compound & case & functional & remark & result \\
\hline
(101)-oriented α-cristobalite SiO$_2$ with 4.9 single surface silanol groups per square nanometer & etch step (*O)Si(OH)3 + H3PO4(g) → *OH + Si(OH)3(OPO(OH)2)(g) (H3PO4 breaking the last Si-O back bond; once the site has reacted with 2 H2O), periodic slab with a lateral area of 1.63 nm² & HSE06-D3(BJ)//r²SCAN+rVV10 & r2SCAN+rVV10 missed its lab check on barriers & E(TS) − E(adsorbed reactants) 1.97 eV; transition state energy E$_{TS}$ referenced to the free reactants 0.59 eV \\
Cl-terminated Si(001)-(2×1) under −3.0% in-plane strain & reaction H(g) + Cl* → HCl(g) (abstraction by a radical) at a surface Si atom, 2.22 nm² slab cell & HSE06-D3(BJ)//r²SCAN+rVV10 & r2SCAN+rVV10 missed its lab check on barriers & surface reaction barrier from the adsorbed reactant, E$_{act}$ 0.37 eV; relative energy of the transition state (zero = separated reactants) 0.35 eV; reverse activation energy from the adsorbed products 0.92 eV; max(E$_j$ − E$_i$) over all states i and later states j of the reaction path, including the desorbed state 0.37 eV \\